{"compound": "Ge3Sn11", "space_group": "R3m", "method": "r²SCAN", "V/N [Å³ per atom]": 32.6}
{"compound": "In2BiSe", "space_group": "R-3m", "method": "OFR2", "V/N [Å³ per atom]": 27.1}